Calculated properties

Ga<sub>2</sub>Te<sub>5</sub> [#87], (100) surface, film 11.8 angstroms in thickness
functional: HSE06@PBE
EA: 4.18 eV